Task: estimate the rev-vdW-DF2//r2SCAN+rVV10 result for the reaction AsH2C(CH3)3(g) → AsHC(CH3)3* + H* (dissociative adsorption) at the two atoms of the upper terrace's last dimer (bare Si and bare Si) on bare Si(001)-(2×1) surface with rebonded SB steps (in-plane supercell area 4.73 nm²) (remark: r2SCAN+rVV10 missed its lab check on barriers; a bare dimer is flat rather than buckled in some state; a structure isn't fully relaxed; the steps were kept buckled, though a level form with spins is lower in some methods).
Answer: reverse activation barrier E_a(rev) 1.60 eV

Task: estimate the rev-vdW-DF2//r2SCAN+rVV10 result for the etch step (*Si)Si(OH)3 + H2O(g) → *SiH + Si(OH)4(g) (H2O breaking the last Si-Si back bond; once the site has reacted with 2 H2O) on Si0.5Ge0.5(100)-(2×1), with one H on each dimer atom (at the Si that starts bonded to O at 1.63, O at 1.64, O at 1.65 and Si at 2.36 Å, whose 2.36 Å bond breaks, 1.22 nm² cell) (remark: r2SCAN+rVV10 missed its lab check on barriers; may include the relief of strain in an etched pit; one random arrangement of the alloy).
Answer: backward barrier from the surface-bound products 2.37 eV

Task: estimate the HSE06-D3(BJ)//r2SCAN+rVV10 result for the reaction SiH3* + H* → SiH2* + H2(g) (elimination from an adsorbed fragment; the group's H leaves with the other site's H) at neighbouring atoms of two dimers in one row (Ge-SiH3 and Ge-H) on otherwise hydrogen-terminated Ge(001) 2x1 surface (in-plane supercell area 2.56 nm²) (remark: not checked against measurements; may be too high, as the path was followed without spin; the path's product lies well above the lowest).
Answer: backward barrier from the adsorbed products 0.39 eV

Q: What does HSE06-D3(BJ)//r2SCAN+rVV10 give for the etch step (*O)2SiF2 + ClF3(g) → (*O)SiF3 + *OClF2 (ClF3 breaking the Si-O back bond) on α-quartz SiO2(0001) with 9.7 F per nm² (1.44 nm² slab cell) (remark: r2SCAN+rVV10 missed its lab check on barriers; a lower path may exist; other bonds change too)?
A: The barrier height for the reverse reaction is 0.69 eV.

Q: What does RPBE//r2SCAN+rVV10 give for the etch step (*N)2(*NH)SiBr + HF(g) + H2O(g) → (*N)2SiBrF···*NH2 + H2O(g) (HF adding across the Si-N back bond (to *NH), with H2O as the proton's relay) on β-Si3N4(0001) (NH2: 6.0 nm⁻², NH: 6.0 nm⁻²) (A_cell = 1.50 nm²) (remark: r2SCAN+rVV10 missed its lab check on barriers; other bonds change too; the product isn't quite the equation's)?
A: The backward barrier from the surface-bound products is 2.32 eV.

Task: estimate the RPBE result for a near-interface Si dangling bond with three C back-bonds at Al2O3/4H-SiC(0001) (0.8 Å into the 4H-SiC from interface 1, the Si face, (0001), of 4H-SiC against Al2O3, total charge 0, reaction: Si• + H2O → Si-OH + H) (remark: one path at one site in one model; an end point may not be fully relaxed; the path dips below its end; more than one step, with one saddle converged; not checked against measurements).
Answer: backward barrier 0.27 eV

Q: What does rev-vdW-DF2//r2SCAN+rVV10 give for the etch step *PtF3 + *F → PtF4(g) (the Pt is an adatom, and takes F from the terrace) on Pt(111) at a terrace loading of 8.4 F/nm² (1.07 nm² slab cell) (remark: not checked against measurements; a higher saddle may lie on the way)?
A: The backward barrier from the adsorbed product state is 0.72 eV.

Q: What does r2SCAN meta-GGA give for an O vacancy near the interface of amorphous Al2O3 on amorphous In3GaZn2O8 (2.2 Å into the amorphous Al2O3 from interface 1, total charge +1, reaction: H in the O vacancy → the vacancy + H on a nearby anion) (remark: one path at one site in one model; an end point may not be fully relaxed; more than one step, with one saddle converged; the products have a lower arrangement; not checked against measurements)?
A: The backward barrier is 2.22 eV.

Q: What does rev-vdW-DF2//r2SCAN+rVV10 give for the reaction O-H* + O-Sn(NMe2)3* → (O)2Sn(NMe2)2* + HNMe2 (later ligand exchange; following O-H* + Sn(NMe2)4 → O-Sn(NMe2)3* + HNMe2; the grafted Sn is bonded to one O and one OH of the surface) on hydroxylated rutile-SnO2(110) carrying 4.7 terminal OH nm⁻² and 4.7 bridging OH nm⁻² (in-plane supercell area 1.29 nm²) (remark: r2SCAN+rVV10 missed its lab check on barriers; a lower path may exist; other bonds change too; sensitive to the slab's thickness)?
A: The backward barrier from the adsorbed products is 0.47 eV and the overall activation energy, largest rise from any state to a later one, with desorption included is 0.80 eV.

Q: What does HISS give for a trivalent silicon defect (neighbors: 2 Ge + 1 O) near the interface of Si-lattice-matched strained Si0.75Ge0.25(001) with a HfO2-on-SiO2 dielectric (0.4 Å into the Si0.75Ge0.25 from interface 4, the lower (001) face of Si0.75Ge0.25 against SiO2, total charge -1, reaction: Si-H → bare Si + H in a nearby bond) (remark: one path at one site in one model; the bonds that change differ from those named; the same calculation in HSE06 missed its lab check)?
A: The backward barrier is 0.84 eV.

Q: What does HISS give for a N3≡Ga• dangling bond near the SiO2/Al0.25Ga0.75N polar-face interfaces (0.6 Å into the Al0.25Ga0.75N from interface 1, the metal face, (0001), of Al0.25Ga0.75N against SiO2, total charge 0, reaction: among the atoms of Ga• + HF, a step that breaks O-H and forms O-H) (remark: one path at one site in one model; a more direct path may be much lower; not checked against measurements)?
A: The backward barrier is 0.93 eV.

Task: estimate the HISS result for a regular Al-O bond near the interface of amorphous Al2O3 on β-Ga2O3(-201) (1.7 Å into the amorphous Al2O3 from interface 1, total charge 0, reaction: among the atoms of Al-O + H2, a step that breaks Al-O and forms Al-H) (remark: one path at one site in one model; a more direct path may be much lower; an end point may not be fully relaxed; not checked against measurements).
Answer: backward barrier 0.52 eV